Simulation summary

| Crystal | Space group | Case | Method | Volume per atom [A^3/atom] |
|---|---|---|---|---|
| Bi<sub>2</sub>InO<sub>4</sub>F | C2/m, monoclinic | (001) biaxial strain, ε = -0.8% | GGA-PBEsol | 14 |
| RhAg<sub>3</sub>Cu<sub>4</sub> | P2/m, monoclinic | (001) biaxial strain, ε = +1.6% | r²SCAN | 14 |